First-principles data

[r2SCAN+rVV10] fluorinated monoclinic HfO2(-111) surface (18.3 F/nm²), surface Hf atom (bonded to 3 O and 4 F, and to I of the adsorbate; 2.3 Å below the adsorbate-free surface's top heavy atom) beside intact adsorbed HfI4, adsorbate coverage of 0.76 per nm² (remark: the surface is metastable, as it has a lower form; at best metastable, as a reacted form is lower; a bond of the surface opens): smallest bonded Hf–O distance = 1.98 Å, d_max(Hf–O) = 2.26 Å, smallest bonded Hf–F distance = 2.12 Å, d_max(Hf–F) = 2.25 Å, surface–adsorbate Hf–I bond length = 2.96 Å
[rev-vdW-DF2] reaction Cu(hfac)2(g) + SiH(CH3)3(g) → Cu(s) + Si(CH3)3(OC(CF3)(CHC(CF3)(O)))(g) + Hhfac(g), Hhfac: hexafluoroacetylacetone (enol), hfac: hexafluoroacetylacetonate (remark: this method missed its lab check, putting depositions too far uphill): electronic energy change of the reaction, ΔE = -1.58 eV, thermodynamic driving force as ΔG of reaction at 200 °C, each gas at 1 bar = -1.68 eV, thermodynamic driving force as ΔG of reaction at 300 °C, each gas at 1 bar = -1.71 eV, thermodynamic driving force as ΔG of reaction at 400 °C, each gas at 1 bar = -1.75 eV
[harmonic transition-state theory on optB88-vdW//rev-vdW-DF2] NH3* + Br* → NH2* + HBr* on Mo(321) (6.3 Br/nm² precoverage), cell cross-section 1.11 nm^2 (remark: the same calculation in rev-vdW-DF2 missed its lab check on clean surfaces' barriers; the layer rearranges into a higher form than its reference, and a lower one may exist): log10 of the forward rate coefficient in s⁻¹ per surface site at 200 °C, for unit coverages of the reactants = -3.8, log10 of the forward rate coefficient in s⁻¹ per surface site at 300 °C, for unit coverages of the reactants = -0.9, log10 of the forward rate coefficient in s⁻¹ per surface site at 400 °C, for unit coverages of the reactants = 1.1
[r2SCAN on HSE06 geometries] Si, Bi_Si-Se_Si, charge 0, spin 1/2, about C3v symmetry, nucleus: Se with 3 Si at 2.42 to 2.44 Å and 1 Bi at 3.16 Å, part of the defect, 2.42 Å from the atom with the most spin (remark: probably depends on the cell's size; the isotropic part lacks core polarization; in a test radical the isotropic part was over 25% off the all-electron value): selenium-77 isotropic hfcc = 803 MHz, ⁷⁷Se dipolar hyperfine constant T (A∥ = A_iso + 2T) = 22.3 MHz
[transition-state theory on ωB97M-V//r2SCAN+rVV10 with a CCSD(T) cluster correction] F-covered α-quartz SiO2(0001) at 9.7 F nm⁻², etch step (*O)2SiF2 + Cl2(g) → (*O)SiClF2 + *OCl (Cl2 breaking the Si-O back bond), 1.44 nm^2 surface supercell (remark: r2SCAN+rVV10 missed its lab check on barriers; a lower path may exist): log10 of the rate of passing over the activation barrier in s⁻¹ per available site, gas reactant at 1 Torr, 25 °C = -50.9, log10 of the rate of passing over the activation barrier in s⁻¹ per available site, gas reactant at 1 Torr, 250 °C = -28.2, log10 of the rate of passing over the activation barrier in s⁻¹ per available site, gas reactant at 1 Torr, 600 °C = -16.0, log10 of the first-order rate constant in s⁻¹ for reaction of the adsorbed reactant at 25 °C = -43.9, log10 of the first-order rate constant in s⁻¹ for reaction of the adsorbed reactant at 250 °C = -20.2
[HSE06 on r2SCAN geometries] cadmium-doped c-BN (F-43m) (Cd on 3.12% of B sites, 2.7×10²¹ Cd atoms per cm³), non-SOC calculation, ordered array of neutral impurities, host at its undoped r2SCAN lattice constants (remark: not checked against measurements): net magnetisation per impurity atom = 1 μB, magnetisation projected onto the Cd atom = 0.14 μB, magnetic moment on the ligands of Cd = 0.48 μB
[r2SCAN meta-GGA] amorphous In-Ga-Zn oxide (In:Ga:Zn = 2:1:3), O atom (bonded to 2 In and 1 Ga; 3.82 Å from the defect) at interstitial H (charge +1; as a hydroxyl; nearest metals Zn at 2.4 Å, In at 2.7 Å, In at 2.7 Å, Zn at 2.9 Å and Zn at 3.0 Å) (remark: such values missed their lab check; a learned potential made the glass): ¹⁷O C_Q = 4.81 MHz, quadrupole asymmetry parameter η = 0.18
[r2SCAN meta-GGA] TaN (No. 189), vacancy-mediated tungsten diffusion, Ta-site substitutional–vacancy pair, vacancy also on the Ta site: Q_Bader(W), lowest-energy state = 0.88 e, magnetic moment of the tungsten atom in the minimum-energy configuration = 0 μB, relaxation volume in the lowest-energy state = -5.1 Å3, minimum W-N distance in the ground state = 1.98 Å
[binary-encounter-Bethe (BEB) theory on G0W0 levels//ωB97X-D3(BJ)] gaseous B(AsH3), name: (arsine)boron (remark: this method missed its lab check): peak value of the total electron ionisation cross-section Q_ion = 8.42 Å²
[LAK on r2SCAN geometries] amorphous oxide with a metal composition of In:Ga:Zn = 3:1:1, O atom (bonded to 2 In and 1 Zn at 1.93 to 2.08 Å), defect-free, melt-quenched sample 7 (remark: such values missed their lab check; a learned potential made the glass): ¹⁷O C_Q = 4.20 MHz
[r2SCAN on HSE06 geometries] AlN, Hf_Al-H_i, charge +1, spin 1/2, about Cs symmetry, nucleus: Al with 4 N at 1.88 to 1.90 Å, 4.06 Å from the atom with the most spin (remark: this charge is never the stable one): e²qQ/h of ²⁷Al = 3.06 MHz, ∫(ρ↑ − ρ↓) dV over the atom's Voronoi cell = 0.009 electrons
[LAK on r2SCAN geometries] amorphous oxide with a metal composition of In:Ga:Zn = 5:1:3, O atom (bonded to 2 In, 1 Ga and 1 Zn; to 1 In, 1 Ga and 2 Zn without the defect; 1.74 Å from the defect) at an O vacancy holding one H (charge +1; as H on metal; the missing O was bonded to 2 In and 2 Zn; nearest metals In at 1.9 Å, Zn at 2.0 Å, Zn at 2.4 Å, In at 2.6 Å and Ga at 3.5 Å) (remark: such values missed their lab check; a learned potential made the glass; the sign means little, as η is near 1): ¹⁷O C_Q = 2.30 MHz
[r2SCAN+rVV10] HfF4(100), reaction Hf(NH2)4* → Hf vacancy + Hf(NH2)4(g) at a top Hf atom (originally bonded to 6 F), 1.52 nm^2 surface supercell (remark: not checked against measurements): E_des(etch product) = 4.88 eV
[r2SCAN with HSE06 band edges] zinc-blende BP (No. 216), Gd_B defect: most positive stable charge = 1 e, minimum stable charge q_min = 0.00 e
[r2SCAN with half a core hole] non-crystalline In-Zn oxide of metal composition In:Zn = 5:1, O atom (neighbours In at 2.09 Å (which has 6 O), In at 2.11 Å (6 O), In at 2.19 Å (5 O); 3.45 Å from the defect) at an O vacancy (charge 0; the missing O was bonded to 4 In; nearest metals In at 2.1 Å, In at 2.2 Å, In at 2.6 Å, In at 2.7 Å and Zn at 3.3 Å) (remark: such values missed their lab check; a learned potential made the glass; the structure isn't a minimum in HSE06): defect-induced shift of the same atom's O K-edge onset = -0.53 eV, centre-of-gravity shift of the O K-edge absorption spectrum with respect to the same atom in the defect-free cell = 0.35 eV
[HSE06 hybrid DFT] ordered Hf0.5Zr0.5O2 (No. 7), Ga_Hf-N_O, polar orthorhombic phase, Hf and Zr in alternate (001) planes, charge +1, spin 1/2, on the O site with 2 Hf and 1 Zr at a mean 2.11 Å, about C1 symmetry, nucleus: O with 1 Hf at 2.11 Å, 2 Zr at 2.11 to 2.23 Å and 1 Ga at 2.15 Å, 2.97 Å from the atom with the most spin: principal component of A(¹⁷O) with the smallest absolute value = -1.14 MHz, principal component of A(¹⁷O) with the second-largest magnitude = -1.19 MHz, ¹⁷O principal hyperfine coupling constant (largest in magnitude) = -4.53 MHz, core contribution to the ¹⁷O Fermi contact term = 0.61 MHz